We ran r²SCAN on monoclinic BaGaH4I [No. 12] and found that its electron effective mass is 0.66 electron masses.

We ran r²SCAN on monoclinic Sr3Ga3Al [No. 12] and found that its electrons per atom (filled shells, Ga 4s) is 1.3, its band centre from the Fermi level (filled shells, Ga 4s) is -5.99 eV, its electrons per atom (filled shells, Ga 4p) is 2.8, its band centre from the Fermi level (filled shells, Ga 4p) is -1.67 eV, its electrons per atom (filled shells, Al 3p) is 2.4 and its band centre from the Fermi level (filled shells, Al 3p) is -2.51 eV.